Calculated properties

* isolated Rh adatom on Rh(111) with 0.25 ML of Mo substituted into the surface layer: r²SCAN+rVV10 (remark: not checked against measurements; the program warned about an electronic state; the slab's magnetism may be an artefact; the added element's arrangement is assumed) surface migration energy by the hopping mechanism, easiest direction 0.838 eV
* diamond cubic silicon (space group Fd-3m), I on a lattice site, q = +1, defect density 1×10²⁰ cm⁻³, RTA at 300 K, without phonon-carrier scattering: PBEsol (partly with r²SCAN force constants) + T-matrix and Boltzmann transport (remark: the same calculation in r2SCAN missed its lab check on dopants that give free carriers; rough, as its electronic state depends on the k-points) phonon frequency at 50% cumulative lattice thermal conductivity 1.4 THz, mean free path below which phonons carry 50% of the heat 470 nm
* NH<sub>3</sub>/Pt(111) adsorption system: rev-vdW-DF2 smallest bond length between N of the adsorbate and Pt of the surface 2.12 Å, intramolecular N–H bond length of the adsorbed species 1.02 Å
* CH3O adsorbed on Ru/Si-terminated CsCl-type RuSi(110): optB88-vdW//rev-vdW-DF2 (remark: the same calculation in rev-vdW-DF2 missed its lab check) E<sub>form</sub> (ref. CH<sub>4</sub>(g), H<sub>2</sub>O(g), H<sub>2</sub>(g)) 0.40 eV
* alpha-quartz germanium dioxide (space group P3<sub>1</sub>21), vacancy on the Ge sublattice, charge -3, spin 1/2, about C1 symmetry, nucleus: Ge with 4 O at 1.73 to 1.74 Å, 4.46 Å from the atom with the most spin: DD-PBE0 on HSE06 geometries (remark: this charge is never the stable one) ⁷³Ge NQCC (eQV_zz/h) 7.19 MHz, spin density integrated over the atom's Voronoi cell -0.001 electrons
* amorphous phase of In-Ga-Zn-O with 4:1:1 cation stoichiometry, Zn atom (bonded to 4 O; 2.96 Å from the defect) at an O vacancy holding one H (charge +1; as H on metal; the missing O was bonded to 3 In and 1 Zn; nearest metals In at 2.0 Å, In at 2.2 Å, Zn at 2.3 Å, In at 2.4 Å and Zn at 3.2 Å): DFT (r2SCAN) (remark: such values missed their lab check; a learned potential made the glass) ⁶⁷Zn quadrupolar coupling constant C_Q -14.9 MHz, asymmetry η<sub>Q</sub> of the quadrupole coupling tensor 0.74
* antiparallel bilayer of MoS2 in AbA BaB stacking, site order: bottom to top, uppercase = anion: rev-vdW-DF2 with spin-orbit coupling (remark: not checked against measurements) Γ-point valence band edge referenced to the upper vacuum level -5.733 eV, fraction of the VBM probability density in layer 1 from the bottom 50 %, fraction of the VBM probability density in layer 2 from the bottom 50 %, CBM energy at 0.53 of the distance from Γ to K, referenced to the top-surface vacuum level -4.474 eV, contribution of layer 1 from the bottom to the conduction band minimum 50 %, contribution of layer 2 from the bottom to the conduction band minimum 50 %
* short-circuited SrMoO<sub>3</sub>/BaTiO<sub>3</sub>/SrMoO<sub>3</sub> (001) capacitor with a tetragonal P4mm film and MoO<sub>2</sub>-terminated electrodes, 17 cation planes thick, ending in BaO, cubic perovskite SrMoO3 strained to fit the film, abrupt single-domain model, at the interface that the polarization points toward: r²SCAN+rVV10 (remark: not checked against measurements) area-normalised count of contacts from film oxygen to electrode molybdenum 6.4 per nm², length of the shortest contact between oxygen in the film and molybdenum in the electrode 2.06 Å, average O(film)–Mo(electrode) contact distance 2.06 Å, area-normalised count of contacts from film barium to electrode oxygen 25.4 per nm², length of the shortest contact between barium in the film and oxygen in the electrode 2.89 Å, average Ba(film)–O(electrode) contact distance 2.89 Å
* reaction cyclo[C(CH(CH3)2)CHCH2C(CH3)CHCH]* → cymene* + H* on Ru(0001), cymene: p-cymene: rev-vdW-DF2 carbon-hydrogen distance in the activated complex (bond being broken) 1.55 Å, TS imaginary mode frequency with a frozen slab (absolute value) 918 cm-1, q<sub>Bader</sub>(ads) at the TS -0.37 e, zero-point energy correction to the forward activation energy -0.15 eV
* amorphous SiO<sub>2</sub> slab with a coverage of 4.1 OH nm⁻², holding the O-Ru(PhEt)(Et-chd·H)* complex from addition of Ru(PhEt)(Et-chd) to O-H*, H2 adsorbed, surface cell area 1.45 nm²: rev-vdW-DF2//r²SCAN+rVV10 (remark: not checked against measurements; one patch of a glass that a learned potential made; the precursor's own reaction is doubtful; the slab has a lower form) molecular E<sub>ads</sub>, negative for exothermic adsorption -0.08 eV
* In in place of one Mo atom in the top plane of the Mo(110) surface: rev-vdW-DF2 height h of In above the top atoms of the bare surface 0.63 Å, Δr(In) relative to the lattice site 0.63 Å, In–Mo nearest-neighbour distance 2.91 Å, In Bader charge -0.10 e, maximum host-atom displacement Δr<sub>max</sub> 0.12 Å
* orthorhombic (Pca2_1) Hf<sub>0.5</sub>Zr<sub>0.5</sub>O<sub>2</sub>(001) ferroelectric capacitor with W(110) electrodes at zero bias, 8 cation planes thick, ordered alloy, bcc W strained to fit the film, abrupt single-domain model, polarization counted from cubic fluorite, with Nb in place of all the outermost cations and 1/2 O added for each outermost cation at its top interface, polarized toward the top interface, at the interface that the polarization points toward: r²SCAN+rVV10 (remark: not checked against measurements) interface distance d from the film's terminal cations to the electrode's first atomic layer 2.56 Å, electrode rumpling (first atomic layer) 0.40 Å, areal Bader charge density of the nearer half of the electrode 3.34 e/nm², mean O Bader charge (outermost O sites of the film) -1.19 e, z(outermost O) − z(outermost cations) in the film (z pointing outward) 1.05 Å
* the gas-phase dissociation EtCOOH → CH2C(O)OH + CH3, parent molecule: propionic acid: ωB97M-V//ωB97X-D3(BJ) (remark: not checked against measurements) bond dissociation energy (BDE) at 0 K 3.70 eV
* Nb(NH<sub>2</sub>)<sub>5</sub>(g) dissociating to Nb(NH<sub>2</sub>)<sub>4</sub>(g) and NH<sub>2</sub>(g): B2GP-PLYP-D3(BJ)//ωB97X-D3(BJ) (remark: not checked against measurements) bond dissociation energy (BDE) at 0 K 2.84 eV
* hafnium nitride (space group Fm-3m), Si at the Hf position, rich limits from the elemental reference phases or the onset of spontaneous vacancy formation, neglecting secondary compound phases: optB86b-vdW on r²SCAN geometries (remark: not checked against measurements) solution energy of Si under Hf-rich conditions, relative to bulk Si 4.38 eV, solution energy of Si under N-rich conditions, relative to bulk Si 2.72 eV
* sinoite (disilicon dinitride oxide), vacancy on the O sublattice, most favourable atomic arrangement for each defect charge: hybrid DFT (HSE06) (remark: not checked against measurements) (2+/0) thermodynamic transition level above the valence band edge 1.34 eV, pressure coefficient of the (+2/0) charge transition level with respect to the valence band edge -40 meV/GPa, pressure derivative of the (+2/0) level depth below the conduction-band minimum 98 meV/GPa
* low-density a-InGaZnO<sub>4</sub> (ρ = 5.24 g/cm³), In atom (with a share of the trapped electrons; neighbours O at 2.16, 2.17, 2.32 and 2.39 Å; nearest metal Ga at 2.64 Å; 2.59 Å from the defect) at an O vacancy holding one H (charge -1; as H on metal; the missing O was bonded to 2 Ga and 1 Zn; nearest metals Ga at 2.0 Å, Ga at 2.2 Å, In at 2.6 Å, Zn at 2.6 Å and Ga at 3.3 Å): LAK ΔSCF on r²SCAN geometries (remark: not checked against measurements; a learned potential made the glass; it may ionize in a larger cell; metals trap two of the electrons, and in HSE06 such forms are almost never as stable as charge +1; without the cell's charged background, about 0.2 eV higher per unit of positive charge) core-electron binding energy shift ΔCEBE of In 3d from the In mean in the defect-free film -0.34 eV
* zinc-blende gallium phosphide, Li at the Ga position, most favourable atomic arrangement for each defect charge: hybrid DFT (HSE06) (remark: not checked against measurements) lowest eigenvalue of the elastic dipole tensor in charge state -1, with the Fermi level at the VBM (positive for lattice expansion) -3.1 eV, P<sub>2</sub> (principal elastic dipole components ordered P<sub>1</sub> ≤ P<sub>2</sub> ≤ P<sub>3</sub>, positive = expansive), q = -1, E<sub>F</sub> = E<sub>VBM</sub> 2.6 eV, maximum eigenvalue of the elastic dipole tensor P<sub>ij</sub> for q = -1 and E<sub>F</sub> = E<sub>VBM</sub> (positive = expansive) 2.6 eV
* dissociative attachment process e + SBr<sub>2</sub> → Br⁻ + SBr in the gas phase: CCSD(T)//ωB97X-D3(BJ) (remark: not checked against measurements) thermodynamic energy threshold E<sub>thr</sub> at 0 K -1.25 eV
* interstitial O in amorphous In-Ga oxide (In:Ga = 1:5), charge -2, as an oxide ion, with O bonded to Ga at 1.87 Å, Ga at 1.91 Å, Ga at 1.96 Å: DFT (r2SCAN) (remark: a learned potential made the glass) harmonic wavenumber of the highest localised defect vibration (host immobilised) 654 cm-1, net Bader charge of that oxygen atom -1.33 e
* hydroxylated α-Al<sub>2</sub>O<sub>3</sub> substrate, (0001) face, bridging OH site density 15.3 nm⁻², reaction O-H* + Hf(NEt2)4 → O-Hf(NEt2)3* + HNEt2 (first ligand exchange), 1.37 nm² supercell: r²SCAN+rVV10 (remark: not checked against measurements; other bonds change too) net reaction energy including product desorption, from separated reactants to separated products -1.58 eV
* bare, unpassivated (110) RuAl, N atom (bonded to H and 2 C, and to Ru of the surface) of intact adsorbed HNMe2, coverage 1.00 × 10¹⁴ cm⁻²: r²SCAN ΔSCF on r²SCAN+rVV10 geometries (remark: its lab check passed, but had no case like this) binding energy of the N 1s photoemission line (zero at the Fermi level, calibrated using one measured line) 400.05 eV
* gaseous MoCp(OMe), name: (cyclopentadienyl)(methoxo)molybdenum: r²SCAN-D4//ωB97X-D3(BJ) (remark: not checked against measurements) vertical IP 6.03 eV, ionization energy (adiabatic) 5.85 eV, electron affinity at the fixed neutral geometry 0.30 eV, adiabatic electron affinity (EA_a) 0.36 eV, vertical detachment energy of the anion 0.33 eV
* tungstenite (tungsten disulfide) (space group P6<sub>3</sub>/mmc), Al interstitial: r²SCAN+rVV10 nearest-neighbour Al–S distance, charge state +1 2.44 Å